Computed values

Formula, Space group, Functional, Remark, Result, measured
Li3AlSiO5, Pna21, r2SCAN, -, enthalpy of formation -2.78 eV per atom, -
rhombohedral Li8MgGe, "R-3m, #166", PBE, -, enthalpy of formation -0.15 eV per atom, -
monoclinic MnI2·2H2O, "Cm, #8", r²SCAN+rVV10, -, density 3.53 g/cm^3; energy relative to competing phases 40 meV per atom; cohesive energy (E_coh) 3.33 eV per atom, -
hexagonal caesium copper trichloride, "P6122, #178", r2SCAN, -, density 3.62 g/cm^3; energy relative to competing phases -21 meV per atom; cohesive energy (E_coh) 3.11 eV per atom, -
cubic KMoO3, "Pm-3m, #221", r²SCANh, -, V/N 11.9 Å^3/atom, -
tetragonal argentic oxide (AgO), "P4/mbm, #127", PBE, -, net spin moment 0.00 μB per atom, -
tetragonal RbKHgTe2, "I-4m2, #119", HSEsol, -, net spin moment 0.00 μB per atom, -
monoclinic TlCdVO4, "Cc, #9", LDA, -, density 6.16 g/cm^3, -
NaLiLa2S4, R-3m, HSE06, -, calculated band gap 3.13 eV, -
GdCo2RuB2, Cmmm, r2SCAN, -, enthalpy of formation -0.41 eV per atom, -
triclinic caesium hydrogen sulphate (CsHSO4), "P1, #1", DD-r²SCANH with spin-orbit coupling, -, calculated band gap 10.21 eV, -
K3InF6, P21/c, r2SCAN, -, calculated band gap 6.40 eV, -
monoclinic Mg2MnWO6, "P21/c, #14", r²SCAN+U, -, calculated band gap 1.99 eV, -
CrThO3, Pnma, r²SCAN+U, -, maximum altermagnetic spin splitting 0.03 eV; average altermagnetic (AM) splitting of opposite-spin bands 0.006 eV; energy of the lowest non-altermagnetic order relative to the lowest altermagnetic order 2.2 meV per magnetic atom, -
hexagonal Co4NiPt, "P-6, #174", PBE, -, largest atomic magnetic moment 1.81 Bohr magnetons; magnetic polarization J 1.31 T; magnitude of the spin polarisation P at the Fermi energy 64 %; energy advantage of parallel spin alignment over the best alternative arrangement 141 meV per magnetic atom, -
rhombohedral manganic fluoride (MnF3), "R-3m, #166", r²SCAN+U, -, largest atomic magnetic moment 3.11 Bohr magnetons; magnetic polarization J 0.00 T; energy advantage of parallel spin alignment over the best alternative arrangement -14 meV per magnetic atom, "MnF3 (monoclinic, C2/c): ordered moment = 4 μB (for Mn, neutron diffraction)"
tetragonal Ni7Cu3Te2, "P-4m2, #115", PBE, -, density 7.90 g/cm^3; energy relative to competing phases 30 meV per atom; cohesive energy (E_coh) 4.10 eV per atom; electronic DOS g(EF) 1.04 per eV per atom, -
Cs2GaSbBr6, R-3, rev-vdW-DF2, -, V/N 36.9 Å^3/atom, -
trigonal BaCa2Sb2, "P-3m1, #164", "diffusion Monte Carlo on cohesion (with LDA's fixed nodes, against r²SCAN+rVV10)", -, DMC correction to the cohesive energy -0.33 eV per atom, -
Cs4NiAu2O2, I4/mmm, PBE, -, calculated minimum direct band gap 1.50 eV, -
TiMoB4, P6/mmm, r2SCAN, -, shear modulus G 223 GPa; E 532 GPa, -
NaMgBi, P4/nmm, r²SCAN+rVV10, -, net spin moment 0.00 μB per atom, -
tetragonal Co2InSe2, "I4/mmm, #139", r2SCAN, -, enthalpy of formation -0.19 eV per atom, -
tetragonal BaCoN, "P4/mmm, #123", r²SCAN+rVV10, -, shear modulus G 41 GPa; E 106 GPa, -
monoclinic NbBrF8, "C2, #5", r²SCAN+rVV10, -, V/N 16.1 Å^3/atom, -
rhombohedral Ni3SnBiS2, "R-3m, #166", r2SCAN, -, enthalpy of formation -0.34 eV per atom, -
cubic Au4InBi, "F-43m, #216", r2SCAN, -, V/N 20.9 Å^3/atom, -
cubic LiBa2PuO6, "Fm-3m, #225", r2SCAN, -, largest atomic magnetic moment 1.15 Bohr magnetons; magnetic polarization J 0.00 T; energy advantage of parallel spin alignment over the best alternative arrangement -1 meV per magnetic atom, -
tetragonal ScRu2Cu3Zn4, "P4/mmm, #123", r2SCAN, -, net spin moment 0.04 μB per atom, -
triclinic Cs9Ni8O17, "P1, #1", r²SCAN+U, -, density 4.29 g/cm^3; energy relative to competing phases 50 meV per atom, -
cubic La3V4O12, "Im-3, #204", PBE, -, net spin moment 0.00 μB per atom, -
monoclinic Dy6O8(O2), "C2/m, #12", r2SCAN, 4f moments left out, net spin moment 0.00 μB per atom, -